r2SCAN+rVV10 run on (0001)-oriented GaN with OH (θ = 0.75) and H2O (θ = 0.25) preadsorbed on separate top Ga atoms, plus HCl adsorbed at an areal density of 5.7 × 10¹⁴ cm⁻², periodic surface cell, 1.05 nm² in area (remark: a rebuilt layer, which a real surface needn't reach; from a provisional projection; the polar slab has an unscreened field; the starting surface has a lower form) finished: mean ICOHP of the intact back bonds to N before the modification (lifted surface Ga bonded to 1 Cl of the added atoms) = -5.64 eV, mean ICOHP of the intact back bonds to N after the modification (lifted surface Ga bonded to 1 Cl of the added atoms) = -4.25 eV
r2SCAN+rVV10 run on initially bare β-Si3N4(10-10), after adsorbing 1.5 HCl per nm², 1.32 nm² cell (remark: a rebuilt layer, which a real surface needn't reach; from a provisional projection) finished: mean ICOHP of the intact back bonds to N before the modification (surface Si bonded to 1 Cl of the added atoms) = -9.75 eV, mean ICOHP of the intact back bonds to N after the modification (surface Si bonded to 1 Cl of the added atoms) = -8.09 eV
r2SCAN+rVV10 run on AlN(10-10), with one OH on each top Al and one H on each top N, after replacing 2.2 OH per nm² by F, periodic surface cell, 0.93 nm² in area (remark: from a provisional projection; the starting surface has a lower form) finished: mean ICOHP of the intact back bonds to N before the modification (surface Al bonded to 1 F of the added atoms) = -5.43 eV, mean ICOHP of the intact back bonds to N after the modification (surface Al bonded to 1 F of the added atoms) = -5.49 eV
r2SCAN+rVV10 run on initially bare TiN(100), after adsorbing 1.4 O per nm², 0.71 nm² cell (remark: a rebuilt layer, which a real surface needn't reach; from a provisional projection) finished: mean ICOHP of the intact back bonds to N before the modification (surface Ti bonded to 1 O of the added atoms) = -3.39 eV, mean ICOHP of the intact back bonds to N after the modification (surface Ti bonded to 1 O of the added atoms) = -2.73 eV
r2SCAN+rVV10 run on F/c-TaN(100) (cubic phase) with 20.8 F atoms nm⁻² adsorbed on the originally clean surface, periodic surface cell, 0.77 nm² in area (remark: a rebuilt layer, which a real surface needn't reach; from a provisional projection; r2SCAN+rVV10's magnetism here may be an artefact; the slab may be too thin; the starting surface has a lower form) finished: mean ICOHP of the intact back bonds to N before the modification (lifted surface Ta bonded to 1 F of the added atoms) = -3.29 eV, mean ICOHP of the intact back bonds to N after the modification (lifted surface Ta bonded to 1 F of the added atoms) = -4.01 eV